DFT results

We ran DFT-r2SCAN on interstitial O at the asymmetric 40.5° grain boundary (5 -14 3)/(-5 -13 6) (Σ23) in bcc Mo (site ranked 8 of 86 from the most stable by a learned potential, 0.66 solute atoms per nm²) and found that its shortest O-Mo distance is 1.99 Å, its Bader charge of the O solute is -1.24 e and its Voronoi volume of the O solute is 12.2 Å³.